* initially bare amorphous InGaZnO4, after adsorbing 6.0 HF per nm², 1.16 nm² cell: r2SCAN+rVV10 (remark: a rebuilt layer, which a real surface needn't reach; one patch of a glass that a learned potential made) mean Bader charge before the modification (lifted surface O bonded to 1 H of the added atoms) -1.27 e, mean Bader charge after the modification (lifted surface O bonded to 1 H of the added atoms) -1.23 e, mean length of the intact back bonds to Zn before the modification (lifted surface O bonded to 1 H of the added atoms) 1.866 Å, mean length of the intact back bonds to Zn after the modification (lifted surface O bonded to 1 H of the added atoms) 1.891 Å